Calculated properties

Formula & Space group & Theory & Result \\
\hline
Ba$_{3}$Yb$_{2}$MoO$_{9}$ & P$\bar{3}$m1 & r²SCAN shifted to the HSE06 gap & onset of direct absorption at 1 per μm 3.08 eV; calculated onset above band gap 0.01 eV; onset of direct absorption at 10 per μm 3.99 eV; direct absorption at 589 nm 0.00 per μm; efficiency of an ideal solar cell 0.5 μm thick by direct absorption 3.0 % \\
YPd$_{4}$Ge & Pmma & r²SCAN & states at the Fermi level per eV per atom of its element (Y 4d) 0.33; states at the Fermi level per eV per atom of its element (Pd 4d) 0.16; states at the Fermi level per eV per atom of its element (Ge 4s) 0.020; states at the Fermi level per eV per atom of its element (Ge 4p) 0.35 \\